When Au1 La1 O1 Pb1 (P4/nmm) is calculated with optB86b-vdW, the volume is 27 Å³ per atom. When As1 S3 Sb1 (P21) is calculated with r2SCAN+rVV10, the calculated band gap is 1.7 eV. Measurements on As1 S3 Sb1 (amorphous) find an optical gap of 1.93 eV (film, 298 K, indirect allowed Tauc fit, as-prepared, optical transmission). We ran r2SCAN on the (110) ThSi2-type barium digermanide surface (I41/amd) and found that its work function is 3.1 eV. We ran linear response in r2SCAN on N3 Sc3 Ti1 (Cm) (spin-orbit: if heavy) and found that its electron-phonon coupling λ in r2SCAN, with any correction for spin-orbit coupling is 0.42. When Be4Te3Se (P-43m) is calculated with DD-r2SCANH with spin-orbit coupling, the calculated band gap is 2.8 eV. We ran r2SCAN+U on B2 Cr1 Ni1 O6 (R-3) and found that its volume is 9 Å³ per atom. When Au1 In1 Nb9 (R3m) is calculated with PBEsol, the density is 9.77 g/cm³, the energy above competing phases is 97 meV/atom and the states at Fermi level is 1.02 per eV per atom. When Cu2 Si1 Te3 (Cmc21) (temperature: 600, bands: hse06, carriers: holes, doping: 19) is calculated with phonons at Γ and the response to a field (r2SCAN+rVV10), the static permittivity, as AMSET was given it is 13.6 and the polar phonon's effective energy is 30 meV. We ran HSE06 on Al1 As2 Na1 Si3 (R3m) and found that its calculated band gap is 1.0 eV. When Al1 F4 N1 O1 (P4bm) is calculated with r2SCAN+rVV10, the formation energy is -2.5 eV per atom. When Ca1 O11 V4 (C2/m) is calculated with r2SCAN, the shear modulus is 38 GPa and the Young's modulus is 95 GPa. We ran r2SCAN on Li2MgSc4Si8O24 (C2/m) and found that its volume is 12 Å³ per atom. When In3AlTi2Se10 (P1) is calculated with r2SCAN+rVV10, the volume is 25 Å³ per atom. We ran HSE06 on LuCuZnAs2 (Pnma) and found that its calculated band gap is 0.4 eV. When B4 Ti4 Zn1 (Immm) is calculated with anisotropic Eliashberg theory in r2SCAN, the superconducting temperature by anisotropic Eliashberg theory in r2SCAN is 0.0 K. We ran HSE06 on CsTaO3 (P21/c) and found that its calculated band gap is 5.8 eV.